Simulation summary

Task: estimate the WC result for Hf3Cr3AsP2 (P-62m) (remark: doubtful: it includes the strain energy of another functional's geometry).
Answer: energy of mixing from HfCrP and HfCrAs in the P-62m structure 29.75 meV/atom